First-principles data

We ran PW91 on an antimony atom occupying a tin lattice site (next to 1 Si and 3 Sn) in Sn₂GeSi (R3m, no. 160) (1 in 14) and found that its density of states N(E) averaged over approximately E_F ± 0.4 eV is 0.224 states/eV per atom.
We ran HSE06 on B1 barium sulphide and found that its theoretical band gap E_g is 3.1 eV. In the lab, it shows a band gap of 3.78 eV.
When a neutral vacancy on the silicon sublattice in AlYSi (Cmcm, no. 63) (36-atom cell, from the pure elements) is calculated with PBEsol (remark: doubtful: it includes the strain energy of another functional's geometry), the E_f is 1.7 eV.
When HgMgSi₂S₆ (R3, no. 146) is calculated with PBEsol, the heat of formation is -0.6 eV/atom.
We ran PBE+D3 on the (110) surface of Cd2SSe (P4/mmm) (5.5 Å film) and found that its electron affinity is 4.6 eV.
When the (100) surface of MgHg4Te5 (I-4m2) (4.6 Å film) is calculated with PBEsol, the mean NN distance is 2.746 Å, the geometric slab thickness excluding atomic radii is 3.337 Å and the minimum interatomic distance is 2.733 Å.
We ran PBEsol on a neutral silicon-on-platinum antisite defect (site 1 of 4) in Pt₄TiZr₃Si₄ (Pm, no. 6) (24-atom cell) and found that its density of states N(E) averaged over approximately E_F ± 0.4 eV is 0.430 states/eV per atom.
We ran SCAN on MoNbSe4 (P-6m2) and found that its density of states N(E) averaged over approximately E_F ± 0.4 eV is 0.375 states/eV per atom.
When Sn₃N₄ (tin(IV) nitride) (P31c, no. 159) is calculated with HSE06, the theoretical largest gap near E_F is 1.567 eV and the theoretical energy separation between the highest filled and lowest empty states is 1.567 eV. Experimentally, Sn3N4 (γ, spinel, Fd-3m) has a band gap of 1.55 eV.
We ran RPBE on YCI (C2/m) (remark: doubtful: it includes the strain energy of another functional's geometry) and found that its heat of formation is -0.9 eV/atom.
When the (11-20) surface of TaVC (P3m1) (7.6 Å film) is calculated with PBEsol, the density of states N(E) averaged over approximately E_F ± 0.2 eV is 0.786 states/eV per atom.
When Ba2Mn3As2O2 (I-4m2) is calculated with PBE, the density of states N(E) averaged over approximately E_F ± 0.4 eV is 0.314 states/eV per atom and the maximum atom-resolved spin moment is 3.881 μB.
We ran r2SCAN+rVV10 on a neutral selenium-on-tungsten antisite defect (next to 6 Se) in MoWSe₂Te₂ (P3m1, no. 156) (48-atom cell, from the pure elements) and found that its E_f is 4.2 eV.
We ran PBEsol on the (0 0 1) surface plane of PdPtTe₄ (P2₁/c, no. 14) (6.6 Å film) and found that its mean NN distance is 2.680 Å, its geometric slab thickness excluding atomic radii is 5.093 Å and its minimum interatomic distance is 2.665 Å.
When the (110) surface of Ti2MnCo (P4/mmm) (4.2 Å film) is calculated with PBE (remark: doubtful), the theoretical band gap E_g is 0.0 eV.
We ran PBEsol on the (0 0 1) surface plane of CuHfGe (I4/mmm, no. 139) (13.3 Å film) and found that its surface energy is 2.0 J m⁻².